{"compound": "In at the Σ11 (332)[1-10] symmetric tilt grain boundary in bcc Mo", "system": "Mo substitutional site, 0.7 Å off the boundary plane, 1 solute/0.93 nm²", "method": "r²SCAN", "remark": "this method missed its lab check", "segregation energy from a substitutional site in bulk Mo (negative if bound) [eV]": -0.39}